Simulation summary

ZnCd₄S₅ (I-4), temperature: 300; Boltzmann equation in PET-MAD, on a structure that the potential relaxed and DFT didn't; average phonon thermal conductivity at room temperature from Boltzmann transport with an ML potential: 7.84 W/m-K; lattice thermal conductivity along the most conductive direction at room temperature from the Boltzmann transport equation with a machine-learned potential: 7.98 W/m-K; smallest principal value of the MLIP-based BTE lattice thermal conductivity tensor at room temperature: 7.57 W/m-K; MLIP-based Boltzmann-transport lattice thermal conductivity anisotropy (highest/lowest direction) at room temperature: 1.06; mean lattice contribution to the thermal conductivity at room temperature with all elements monoisotopic (Boltzmann equation, machine-learnt potential): 8.05 W/m-K; MLIP-predicted mean relative line width of the phonon modes at room temperature from the Peierls-Boltzmann equation: 0.99 %